Simulation summary

Formula	Symmetry	Case	Functional	Remark	Result
Ta2NbMo3	P4/mmm, no. 123	point defect Mo_Ta^×, vs. pure elements, 24 atoms/cell	LDA	doubtful: it includes the strain energy of another functional's geometry	energy of formation 0.33 eV
Ti3Ni2AgAl15	Cm, no. 8	-	MACE-MPA-0 (machine-learned potential)	-	bulk elastic modulus 95 GPa
FeRh2Pt	I-4m2, no. 119	(100) facet, 7.6 Å thick film	r2SCAN	-	work function Φ 4.86 eV
K3F2Br	Immm, no. 71	(100) facet, 6.4 Å thick film	r²SCAN+SOC	-	CBM depth below vacuum 1.04 eV
Sr2Ca6Ir	Fm-3m, no. 225	point defect La_Ca, 1 out of 24	BLYP	-	average DOS within approximately ±0.4 eV of the Fermi level 0.799 states/eV per atom
Cd2SnSiP4	I-4, no. 82	(100) facet, 11.5 Å thick film	HSE06	-	mean NN distance 2.360 Å; film thickness (nucleus to nucleus) 11.46 Å; shortest interatomic contact 2.233 Å
HgBi2	P-3m1	-	HSE06	-	calculated energy band gap 0.00 eV
Ti2ZnGe3	Amm2, no. 38	(010) facet, 9.1 Å thick film	r²SCAN+D3(BJ)	-	work function Φ 4.64 eV
ScHfIrCu	F-43m	(110) surface, 6.8 Å film	HSE06	-	average DOS within approximately ±0.2 eV of the Fermi level 0.477 states/eV per atom
alpha-PbCl2-type MnF2	-	(001) facet, 3.4 Å thick film	r2SCAN	not the ground state	CBM depth below vacuum 3.02 eV
Mn3Fe6PdNi2	P4mm, no. 99	point defect Ge_Ni (next to 8 Fe and 4 Mn), 1 out of 8	PBEsol	doubtful	average DOS within approximately ±0.4 eV of the Fermi level 1.158 states/eV per atom
Sr8TeSe3H8	C2/m, no. 12	-	PET-OMat-S (machine-learned potential)	-	volume 21.1 A^3/atom
Ga2AlP3	Pm, no. 6	point defect V_Al^× (site 1 of 2), 24-atom supercell	HSE06	doubtful: the moment doesn't fit the electron count, so bands are partly filled on this k-mesh	calculated largest eigenvalue gap in the neighborhood of the Fermi level 1.295 eV; calculated electronic gap between occupied and empty levels 0.000 eV; total spin magnetic moment of the cell 1.25 Bohr magnetons; largest local magnetic moment (spin contribution) 0.255 Bohr magnetons
Ni4CuAl3	P4/mmm, no. 123	point defect Ni_Cu^×, 32-atom supercell	r²SCAN+rVV10	-	average DOS within approximately ±0.4 eV of the Fermi level 0.533 states/eV per atom
Sr2Pd4PAs3	P-4m2, no. 115	point defect V_As^× (4-fold site), 40-atom supercell	MS-B86bl	-	average DOS within approximately ±0.4 eV of the Fermi level 0.508 states/eV per atom
Y4P3Se	I4/mmm, no. 139	point defect P_i^×, vs. pure elements, 32 atoms/cell	LDA	doubtful: it includes the strain energy of another functional's geometry	energy of formation 2.46 eV
Sc4RuCu	P4/mmm, no. 123	-	PBEsol	-	average DOS within approximately ±0.4 eV of the Fermi level 1.065 states/eV per atom
TaVB3	Cmcm, no. 63	(001) facet, 4.6 Å thick film	HSE06	doubtful: it includes the strain energy of another functional's geometry	surface energy σ 3.54 J/m²
stannite-type Cu2ZnGeS4	-	point defect Si_Zn, 1 out of 4	PBEsol	doubtful	total spin magnetic moment of the cell 0.323 Bohr magnetons; largest local magnetic moment (spin contribution) 0.026 Bohr magnetons
Ba2N2F	C2/c, no. 15	-	r2SCAN	-	formation energy per atom -1.74 eV per atom
CsZn2BO3Cl2	R32, no. 155	-	PBEsol	-	c44 7.11 GPa; Voigt-Reuss-Hill Poisson ratio ν_VRH 0.331; v_L (polycrystal) 4.082 km/s; transverse elastic wave velocity in the polycrystal 2.052 km/s; Debye temperature Θ_D from the average sound velocity 242.5 K; hole effective mass m_h* harmonically averaged over directions 1.989 m₀
TaCoSi	Pnma, no. 62	point defect Al_Si, 1 out of 8	r2SCAN	-	average DOS within approximately ±0.4 eV of the Fermi level 0.448 states/eV per atom
In6N2AsPSb2	Cm, no. 8	-	r2SCAN	-	volume 25.3 A^3/atom
VPt14Zn	P4/mmm, no. 123	-	r2SCAN	-	unit-cell edge length a 5.507 Å; cell length c 7.907 Å